First-principles data

formula, symmetry, system, method, result
RbHgBr3, C2/m, "(001) surface, 10.2 Å film", WC, computed band gap 2.52 eV
tetragonal Sc₃Ir₂Cu intermetallic, #123, -, GGA-PBEsol, density of states within about 0.2 eV of the Fermi level 0.437 states/eV per atom; shear modulus (Hill average) 66.00 GPa; Young's modulus (Hill average) 171.5 GPa; elastic constant C11 243.2 GPa; elastic constant C12 95.98 GPa; elastic constant C13 105.3 GPa
rhombohedral In₅Ga₂As₂Sb₅, #160, -, r²SCAN, lattice constant a 4.462 Å; lattice constant c 76.67 Å
tetragonal Y₈Al intermetallic, #139, -, GGA-PBEsol, density of states within about 0.2 eV of the Fermi level 1.626 states/eV per atom; shear modulus (Hill average) 21.73 GPa; Young's modulus (Hill average) 56.09 GPa; elastic constant C11 75.97 GPa; elastic constant C12 19.12 GPa; elastic constant C13 37.79 GPa
TiTaMoIr, F-43m, -, BEEF-vdW, density of states within about 0.2 eV of the Fermi level 0.311 states/eV per atom; mean Fermi velocity 4.680 10⁵ m/s
tetragonal Ru₂Co₂CuAl₅ intermetallic, #123, "(110) facet, 8.4 Å thick film", GGA-PBEsol, mean distance to the nearest neighbour 2.461 Å; distance between the film's outermost nuclei 6.601 Å; shortest distance between two atoms 2.367 Å
tetragonal MoIr₂Rh₄Ga intermetallic, #123, -, GGA-PBEsol, elastic constant C33 474.1 GPa; elastic constant C44 207.6 GPa; highest zone-centre vibration of the computed cell 257.2 cm⁻¹; energy of mixing from MoRh6Ga and MoIr6Ga in the P4/mmm structure 1.694 meV/atom; Poisson's ratio (Hill average) 0.283; longitudinal speed of sound in a polycrystal 5.850 km/s
WVS2Se2, P3m1, "neutral V-on-W antisite (next to 3 S and 3 Se), 36-atom cell", r2SCAN+D3(BJ), density of states within about 0.4 eV of the Fermi level 0.286 states/eV per atom; spin polarisation near the Fermi level -26.35 %; net spin moment of the cell 6.275 μB; largest spin moment on one atom 1.003 μB
hexagonal Hf₄SbAs₂P, #187, "Sn dopant on a Sb site (Sn_Sb), 1 of 4 replaced", GGA-PBEsol, density of states within about 0.4 eV of the Fermi level 0.317 states/eV per atom
hexagonal calcium gold phosphide CaAuP, #194, "(112̄0) facet, 4.2 Å thick film", AM05, electron affinity 2.70 eV
orthorhombic ordered Zr₂.₅Ti₂.₅Ge₃, #38, "neutral Zr vacancy defect (Vac_Zr) (next to 5 Ge, 5 Ti and 5 Zr), 32-atom supercell, referenced to the pure elements", r²SCAN, formation energy 3.48 eV
monoclinic Cu₂Co₂Al₇ intermetallic, #12, -, MS-PBEl, computed band gap 0.00 eV